Computed values

IrGa3 (Cmcm), (010) slab; learned potential, on a structure that it relaxed and DFT didn't; H adsorption energy from a machine-learned potential (structure relaxed with the same potential) -0.39 eV; O adsorption energy from a machine-learned potential (structure relaxed with the same potential) -0.24 eV; difference in adsorption energies Ead(H) − Ead(O) predicted by an ML potential on its own relaxed structures -0.14 eV
Ir3Te2Se6 (R-3), (10-11) surface; learned potential, on a structure that it relaxed and DFT didn't; H adsorption energy from a machine-learned potential (structure relaxed with the same potential) -0.95 eV; S adsorption energy from a machine-learned potential (structure relaxed with the same potential) -0.12 eV; difference in adsorption energies Ead(H) − Ead(S) predicted by an ML potential on its own relaxed structures -0.82 eV
YCuSn (P63mc), (10-12) slab; learned potential, on a structure that it relaxed and DFT didn't; H adsorption energy from a machine-learned potential (structure relaxed with the same potential) -1.00 eV; C adsorption energy from a machine-learned potential (structure relaxed with the same potential) 2.19 eV; E_ads(CH3) from MLIP relaxation -0.22 eV
TiNi2P2 (P-3m1), (01-11) surface; learned potential, on a structure that it relaxed and DFT didn't; H adsorption energy from a machine-learned potential (structure relaxed with the same potential) 0.31 eV; E_ads(OH) from MLIP relaxation -0.26 eV; hydrogen adsorption energy minus OH adsorption energy, relaxed and evaluated with a machine-learning interatomic potential 0.57 eV
GdNi3 (R-3m), (0001) surface; learned potential, on a structure that it relaxed and DFT didn't; H adsorption energy from a machine-learned potential (structure relaxed with the same potential) -0.76 eV; N adsorption energy from a machine-learned potential (structure relaxed with the same potential) -0.91 eV; difference in adsorption energies Ead(H) − Ead(N) predicted by an ML potential on its own relaxed structures 0.15 eV
NbNiGe (Pnma), (210) surface; PET-MAD, on a structure that it relaxed and DFT didn't; H adsorption energy from a machine-learned potential (structure relaxed with the same potential) -0.81 eV
ZrRhP (Pnma), (210) slab; PET-MAD, on a structure that it relaxed and DFT didn't; H adsorption energy from a machine-learned potential (structure relaxed with the same potential) -0.60 eV; E_ads(CO) from MLIP relaxation -1.64 eV; hydrogen adsorption energy minus CO adsorption energy, relaxed and evaluated with a machine-learning interatomic potential 1.03 eV
MgCuSn (F-43m), (111) slab; learned potential, on a structure that it relaxed and DFT didn't; H adsorption energy from a machine-learned potential (structure relaxed with the same potential) -0.31 eV; E_ads(CH3) from MLIP relaxation 0.37 eV; hydrogen adsorption energy minus CH3 adsorption energy, relaxed and evaluated with a machine-learning interatomic potential -0.67 eV
ZrAsP (P4/nmm), (001) surface; learned potential, on a structure that it relaxed and DFT didn't; H adsorption energy from a machine-learned potential (structure relaxed with the same potential) -0.39 eV; E_ads(OH) from MLIP relaxation 0.22 eV; hydrogen adsorption energy minus OH adsorption energy, relaxed and evaluated with a machine-learning interatomic potential -0.61 eV
Nd2NiGe3 (Pmm2), (111) slab; PET-MAD, on a structure that it relaxed and DFT didn't; H adsorption energy from a machine-learned potential (structure relaxed with the same potential) -1.04 eV; E_ads(CH3) from MLIP relaxation -0.43 eV